- diamond cubic Si (Fd-3m), B on Si's site next to S on Si's site, charge 0, spin 1/2, about C3v symmetry, nucleus: Si with 4 Si at 2.36 Å, 9.33 Å from the atom with the most spin, mean of 3 alike: PBEsol on HSE06 geometries (remark: probably depends on the cell's size; rough, as it's sensitive to the k-mesh; the isotropic part lacks core polarization) ²⁹Si isotropic hyperfine coupling constant -18.5 MHz, ²⁹Si dipolar hyperfine coupling T (A∥ = a_iso + 2T) -0.09 MHz
- 4H-silicon carbide (P6_3mc), oxygen–fluorine defect pair (O_i–F_C), 4H polytype, charge 0, spin 1/2, on the quasi-cubic site of C, about Cs symmetry, nucleus: Si with 4 C at 1.89 to 1.91 Å, 3.15 Å from the atom with the most spin: DFT-HSE06 (remark: probably depends on the cell's size; the isotropic part lacks core polarization) ²⁹Si isotropic hyperfine coupling constant -106 MHz, ²⁹Si dipolar hyperfine coupling T (A∥ = a_iso + 2T) -0.73 MHz
- low quartz (silica), oxygen self-interstitial (O_i), charge +1, spin 1/2, about C1 symmetry, nucleus: Si with 4 O at 1.60 to 1.63 Å, 4.03 Å from the atom with the most spin: PBEsol on HSE06 geometries (remark: the isotropic part lacks core polarization) ²⁹Si isotropic hyperfine coupling constant 0.81 MHz, ²⁹Si dipolar hyperfine coupling T (A∥ = a_iso + 2T) -0.19 MHz
- beta-silicon nitride (P6_3/m), platinum interstitial (Pt_i), charge +1, spin 1/2, about Ci symmetry, nucleus: Si with 4 N at 1.73 to 1.74 Å, 5.65 Å from the atom with the most spin, mean of 2 alike: r2SCAN on HSE06 geometries (remark: the isotropic part lacks core polarization) ²⁹Si isotropic hyperfine coupling constant -0.69 MHz, ²⁹Si dipolar hyperfine coupling T (A∥ = a_iso + 2T) -0.19 MHz